crystal; system; theory; remark; Arrhenius activation energy of molecular desorption (250 °C) [eV]; log10 of the rate constant of molecular desorption in s⁻¹ (150 °C); log10 of the rate constant of molecular desorption in s⁻¹ (250 °C); log10 of the rate constant of molecular desorption in s⁻¹ (350 °C); log10 of the rate constant of molecular desorption in s⁻¹ (450 °C)
methyl-functionalized amorphous SiO2 (model of SiOCH) with 2.8 Si-CH3/nm² and 1.4 OH/nm²; (diethylamino)trimethylsilane adsorbed, cell footprint 1.45 nm²; transition-state theory on optB88-vdW//r2SCAN+rVV10; "not checked against measurements; one patch of a glass that a learned potential made; the slab may have a lower form"; 0.95; 7.4; 9.6; 11.1; 12.1